Calculations on the reaction Sn* + 4 F* + 3 HBr(g) → Sn vacancy + SnFBr3(g) + 3 HF(g) at a top Sn atom (originally bonded to 6 F) on SnF4(001) (1.65 nm² cell) with r2SCAN+rVV10 (remark: this method missed its lab check on which materials etch) yield an overall reaction energy, normalised to the number of atoms removed of 2.89 eV.
With HSE06-D3(BJ)//r2SCAN+rVV10, we obtain for the etch reaction MnCl2(s) + 2 NMe3(g) → MnCl2(NMe3)2(g) of MnCl$_{2}$ in its bulk form (R-3m) (remark: only r2SCAN+rVV10 has a lab check's verdict) an overall reaction energy, normalised to the number of atoms removed of 0.16 eV.
Calculations on the reaction Al* + 3 F* + NH3(g) → Al vacancy + AlF2(NH2)(g) + HF(g) at a top Al atom (originally bonded to 6 F) on α-AlF$_{3}$(01-12) at its sixfold-coordinated site (1.92 nm² cell) with ωB97M-V//r2SCAN+rVV10 (remark: r2SCAN+rVV10 missed its lab check on which materials etch) yield an overall reaction energy, normalised to the number of atoms removed of 6.34 eV.
With rev-vdW-DF2//r2SCAN+rVV10, we obtain for the reaction Ti* + 4 F* + 3 HNMe2(g) → Ti vacancy + TiF(NMe2)3(g) + 3 HF(g) at a top Ti atom (originally bonded to 4 O and 2 F) on fluorinated anatase TiO$_{2}$(101) at 10.3 F/nm² (1.16 nm² cell) (remark: r2SCAN+rVV10 missed its lab check on which materials etch) an overall reaction energy, normalised to the number of atoms removed of 5.58 eV.